* clean TiN(100) vs. a-SiO₂ with 4.1 OH/nm², initial uptake of HfCl4 after the inhibitor (dimethylamino)trimethylsilane (100 Pa; a layer with a one-molecule gap in each cell wherever it stays), precursor pressure of 10 Pa: transition-state theory on rev-vdW-DF2//r2SCAN+rVV10 (no better than guessing on published processes) (remark: this method missed its lab check on sticking probabilities; first steps on ideal surfaces, not a film's selectivity; one patch of a glass that a learned potential made; the slab has a lower form; this approach missed its lab check on selectivity; uptake on SiO2 may be too high; uptake on TiN(100) may be too high) decimal log of the ratio of uptake rates on TiN(100) and on SiO₂ at 150 °C 3.1, decimal log of the ratio of uptake rates on TiN(100) and on SiO₂ at 250 °C 3.4